Calculated properties

Task: estimate the LDA result for Ca2Au2STeF2 (space group P4mm).
Answer: V/N 17.6 Å^3/atom

Task: estimate the r2SCAN result for W3Si2 (space group P4/mbm) (biaxially strained by +2% in the (001) plane).
Answer: cell parameter a 6.695 angstrom, c-axis length 3.236 angstrom, mass per unit volume 13.92 g/cm³, average nearest-neighbor distance 2.552 angstrom, min. W–1NN distance 2.538 angstrom and largest W–ligand distance in the first coordination shell 2.609 angstrom

Q: What does SevenNet-l3i5 (machine-learned potential) give for ordered EuS0.5Te0.5 (space group Pmc21)?
A: The Voigt–Reuss–Hill shear modulus is 14.99 GPa, the isotropic Young's modulus in the Voigt–Reuss–Hill (VRH) scheme is 38.74 GPa, the Poisson's ratio νH in the Hill approximation is 0.292, the polycrystalline P-wave velocity is 2.963 km/s, the polycrystalline shear wave velocity is 1.605 km/s and the Debye temperature derived from elastic moduli is 166.1 K.

Task: estimate the PBEsol result for HfCrCN (space group P3m1) (remark: not the ground state).
Answer: density of states within about 0.2 eV of the Fermi energy 0.330 states/eV per atom, spin polarisation of the electronic states near the Fermi level 3.26 % and maximum site-projected spin moment 2.075 μB

Task: estimate the HSE06+D3 result for C28H14S2 (space group P-1) (remark: doubtful).
Answer: CBM effective mass 6.88 m_e

Task: estimate the r2SCAN result for Hf3PtCu2Zn3 (space group P-62m).
Answer: density of states within about 0.2 eV of the Fermi energy 0.699 states/eV per atom

Task: estimate the SevenNet-l3i5+D3(BJ) (machine-learned potential) result for LuInCl2Br4 (space group C2) (remark: without LO-TO splitting).
Answer: ω_max(Γ) 246 cm⁻¹

Task: estimate the PBEsol result for Li8TeSe3O16 (space group P2).
Answer: formation energy per atom -1.46 eV/atom

Q: What does PET-OMat-S (machine-learned potential) give for Sc3Fe2Mn6Ni (space group R-3m)?
A: The min. optical phonon freq. at Γ (imag. as negative) is 112.3 cm⁻¹.

Task: estimate the PBEsol+D3(BJ) result for Ga4Se3S (space group Cm).
Answer: CBM effective mass 0.14 m_e

Task: estimate the GW (G0W0 from PBE) result for ordered Ba0.5Sr0.5O (space group P-6m2) (under uniaxial strain of +2% in the [11-20] direction).
Answer: calculated energy gap 3.99 eV

Q: What does r2SCAN give for Ca4RuO6 (space group R-3c)?
A: The cell parameter a is 9.376 angstrom, the c-axis length is 11.09 angstrom, the mass per unit volume is 4.216 g/cm³, the average nearest-neighbor distance is 2.148 angstrom, the min. O–1NN distance is 2.016 angstrom and the largest O–ligand distance in the first coordination shell is 2.016 angstrom.

Q: What does HSE06 give for Sc2SbO2 (space group I4/mmm) (remark: doubtful: it includes the strain energy of another functional's geometry)?
A: The formation energy per atom is -2.76 eV/atom.

Task: estimate the optPBE-vdW result for Hf3ZrSb2As2 (space group P-3m1) (P-3m1 ordering, 5% unlike pairs) (remark: doubtful: it includes the strain energy of another functional's geometry).
Answer: formation energy per atom -0.81 eV/atom

Q: What does LDA give for Ti2CoSi2 (space group P4/mbm)?
A: The V/N is 13.1 Å^3/atom.

Task: estimate the SevenNet-0 (machine-learned potential) result for LaLi5 (space group F-43m).
Answer: Voigt–Reuss–Hill shear modulus 8.49 GPa, isotropic Young's modulus in the Voigt–Reuss–Hill (VRH) scheme 22.58 GPa, elastic stiffness constant C11 32.63 GPa, elastic stiffness constant C12 16.76 GPa, elastic stiffness constant C44 8.89 GPa and Poisson's ratio νH in the Hill approximation 0.329